Calculated properties

Tl3ClBr2 (space group P-3m1); SevenNet-l3i5 (machine-learned potential); lowest optical phonon at the zone centre (negative if imaginary) 22.95 cm⁻¹
Rh2S6Sr (space group P-31m, No. 162); DFT-PBEsol; lowest optical phonon at the zone centre (negative if imaginary) -74.89 cm⁻¹
Cl6ISb (space group P-42_1m, No. 113); SevenNet-l3i5+D3(BJ) (machine-learned potential); lowest optical phonon at the zone centre (negative if imaginary) 21.14 cm⁻¹
AlCuNi2 (space group P4/mmm, No. 123); PET-OMat-S (machine-learned potential); lowest optical phonon at the zone centre (negative if imaginary) 174.6 cm⁻¹
Ag3Au3La2Sr (space group P-62m, No. 189); PET-OMat-S (machine-learned potential); lowest optical phonon at the zone centre (negative if imaginary) 36.86 cm⁻¹
As4Si3 (space group P-43m, No. 215); BLYP; lowest optical phonon at the zone centre (negative if imaginary) 104.3 cm⁻¹
Mg2ZrAu2Ga2 (space group R-3m); PET-MAD-S 1.6 (machine-learned potential); lowest optical phonon at the zone centre (negative if imaginary) 72.76 cm⁻¹
NiO6SrTe (space group P312, No. 149); DFT-PBEsol; lowest optical phonon at the zone centre (negative if imaginary) 123.9 cm⁻¹
HfMnCoSn (space group F-43m); DFT-PBEsol; lowest optical phonon at the zone centre (negative if imaginary) 169.5 cm⁻¹
Hg5LaSr4 (space group P4/mmm, No. 123); DFT-PBEsol; lowest optical phonon at the zone centre (negative if imaginary) 26.50 cm⁻¹
PdSn2Sr (space group Cmcm, No. 63); PET-OMat-S (machine-learned potential); lowest optical phonon at the zone centre (negative if imaginary) 30.44 cm⁻¹
Ta3CrAl2C2 (space group P3m1); SevenNet-l3i5 (machine-learned potential); lowest optical phonon at the zone centre (negative if imaginary) 48.69 cm⁻¹
Ni6AgAuZn4 (space group I4/mmm); DFT-PBEsol; lowest optical phonon at the zone centre (negative if imaginary) 96.52 cm⁻¹
CoP2Ru (space group P2_1/m, No. 11); MACE-MPA-0 (machine-learned potential); lowest optical phonon at the zone centre (negative if imaginary) 76.47 cm⁻¹
BaN2Zr (space group R-3m, No. 166); HISS; lowest optical phonon at the zone centre (negative if imaginary) 18.91 cm⁻¹
GaAl2P3 (space group P3m1), +0.8% uniaxial strain along [0001]; DFT-PBEsol; lowest optical phonon at the zone centre (negative if imaginary) 83.80 cm⁻¹